the self-trapped-hole peroxide state (q = +2) in amorphous InGaZnO4 quenched at 3 K/ps (on atoms within a few Å of an O site at the top of the valence band, originally bonded to Zn at 1.89 Å, Zn at 1.94 Å, Zn at 1.99 Å, Zn at 2.10 Å) was studied in DD-PBE0 (remark: a learned potential made the glass; not checked against measurements, and a related check on crystals missed; a single hole may be bound too weakly; one site in one model; a lower form of another sort isn't counted), where its effective U parameter (correlation energy) equals -1.57 eV.
near-interfacial H_i defect in an a-Al2O3/a-In3GaZn2O8 stack (3.2 Å into the amorphous Al2O3 from interface 1, bonded to 1 O at charge +1, bonded to 3 Al at charge -1) was studied in HSE (remark: one site in one model; this method missed its lab check), where its disproportionation energy U_eff for 2 D^q → D^(q+1) + D^(q−1), q = 0 equals -3.17 eV.
Within HISS, O_i in a-Ga-Zn-O (Ga:Zn = 1:2) (at a site where it rests at charge 0 as a peroxide ion, with O bonded to Ga at 1.89 Å, Zn at 2.03 Å, and O bonded to Zn at 2.05 Å, Zn at 2.23 Å, Zn at 2.24 Å) (remark: a learned potential made the glass; not checked against measurements, and a related check on crystals missed; a single hole may be bound too weakly; one site in one model) is found to have an effective U parameter (correlation energy) of -0.32 eV.
an interstitial O2 molecule in amorphous In2O3 (at a site beside a void where it rests at charge 0 as a triplet O2 molecule, with O bonded to no metal, and O bonded to no metal) was studied in DD-PBE0 (remark: a learned potential made the glass; not checked against measurements, and a related check on crystals missed; one site in one model), where its effective U parameter (correlation energy) equals 0.62 eV.
Within HISS, a Si3≡C• dangling bond near the SiO2/4H-SiC(1-100) interface (1.4 Å into the 4H-SiC from interface 2) (remark: one site in one model; the same calculation in HSE06 failed its lab check) is found to have a disproportionation energy U_eff for 2 D^q → D^(q+1) + D^(q−1), q = 0 of 2.30 eV.
Within r²SCAN, substitutional N on the O site in amorphous In-Zn-O (In:Zn = 1:2) (mean over sites) (remark: a learned potential made the glass; not checked against measurements, and a related check on crystals missed; a single hole may be bound too weakly) is found to have an effective U parameter (correlation energy) of 0.14 eV.
Within r²SCAN, substitutional N at the O site in a-InGaZnO with In:Ga:Zn = 4:2:3 (at an O site originally bonded to In at 2.05 Å, In at 2.10 Å, In at 2.11 Å) (remark: a learned potential made the glass; not checked against measurements, and a related check on crystals missed; a single hole may be bound too weakly; one site in one model) is found to have an effective U parameter (correlation energy) of 1.01 eV.
Within HSE06 (relaxed in HSE06), oxygen interstitial defect in amorphous In-Ga-Zn oxide of metal composition In:Ga:Zn = 10:1:1 (at a site where it rests at charge 0 as a peroxide ion, with O bonded to In at 2.09 Å, In at 2.24 Å, and O bonded to Zn at 2.06 Å, In at 2.14 Å) (remark: a learned potential made the glass; not checked against measurements, and a related check on crystals missed; one site in one model; a lower form of another sort isn't counted) is found to have an effective U parameter (correlation energy) of -1.00 eV.
oxygen interstitial defect in amorphous In-Ga-Zn oxide of metal composition In:Ga:Zn = 2:1:3 (at a site where it rests at charge 0 as a peroxide ion, with O bonded to Zn at 1.95 Å, Zn at 1.97 Å, Zn at 2.43 Å, and O bonded to Zn at 1.95 Å, In at 2.22 Å) was studied in HSE06 (relaxed in HSE06) (remark: a learned potential made the glass; not checked against measurements, and a related check on crystals missed; one site in one model; a lower form of another sort isn't counted), where its effective U parameter (correlation energy) equals -1.43 eV.
Within HISS, self-trapped holes (a peroxide at charge +2) in amorphous In-Zn oxide (In:Zn = 2:1) (on atoms within a few Å of an O site at the top of the valence band, originally bonded to Zn at 1.89 Å, Zn at 1.90 Å, Zn at 1.94 Å, Zn at 2.02 Å) (remark: a learned potential made the glass; not checked against measurements, and a related check on crystals missed; a single hole may be bound too weakly; one site in one model; includes a lasting rearrangement of the glass; a lower form of another sort isn't counted) is found to have an effective U parameter (correlation energy) of -1.16 eV.
interstitial O in amorphous In-Ga-Zn oxide (In:Ga:Zn = 1:3:6) (at a site where it rests at charge 0 as a peroxide ion, with O bonded to Ga at 1.94 Å, Ga at 1.97 Å, Zn at 2.35 Å, and O bonded to Zn at 2.06 Å, Zn at 2.32 Å, Zn at 2.49 Å) was studied in r²SCAN (remark: a learned potential made the glass; not checked against measurements, and a related check on crystals missed; a single hole may be bound too weakly; one site in one model; a lower form of another sort isn't counted; the holes would rather be in the valence band), where its effective U parameter (correlation energy) equals -0.40 eV.
an interstitial O2 in amorphous InGaZnO_x (In:Ga:Zn = 3:2:1) (at a site beside a void where it rests at charge 0 as a triplet O2 molecule, with O bonded to no metal, and O bonded to no metal) was studied in DD-PBE0 (remark: a learned potential made the glass; not checked against measurements, and a related check on crystals missed; one site in one model), where its effective U parameter (correlation energy) equals 0.67 eV.
interstitial O in amorphous Ga-Zn oxide (Ga:Zn = 2:1) (at a site where it rests at charge 0 as a peroxide ion, with O bonded to Ga at 1.86 Å, Ga at 1.92 Å, and O bonded to Ga at 2.04 Å, Zn at 2.11 Å) was studied in DD-PBE0 (remark: a learned potential made the glass; not checked against measurements, and a related check on crystals missed; a single hole may be bound too weakly; one site in one model; a lower form of another sort isn't counted), where its effective U parameter (correlation energy) equals -0.70 eV.
H interstitial close to the Si(110)/SiO2 interface (5.2 Å into the amorphous SiO2 from interface 2, bonded to 1 O at charge +1, bonded to 1 Si at charge -1) was studied in HISS (remark: one site in one model; a lower state of another sort isn't counted; the same calculation in HSE06 missed its lab check), where its disproportionation energy U_eff for 2 D^q → D^(q+1) + D^(q−1), q = 0 equals -0.84 eV.
N on O's site in amorphous In-Ga oxide (In:Ga = 1:1) (at an O site originally bonded to Ga at 1.88 Å, Ga at 1.90 Å, In at 2.18 Å) was studied in HSE06 (relaxed in HSE06) (remark: a learned potential made the glass; not checked against measurements, and a related check on crystals missed; one site in one model; may include the glass's own relaxation), where its effective U parameter (correlation energy) equals -0.83 eV.
missing O atom near the interface of amorphous Al2O3 with amorphous InGaZn4O7 (6.4 Å into the amorphous InGaZn4O7 from interface 1, at a site bonded to 1 Ga + 1 In + 2 Zn) was studied in TASK (remark: one site in one model; not converged with the cell's size; a lower structure may be missing; the same calculation in HSE06 missed its lab check), where its disproportionation energy U_eff for 2 D^q → D^(q+1) + D^(q−1), q = +1 equals -0.35 eV.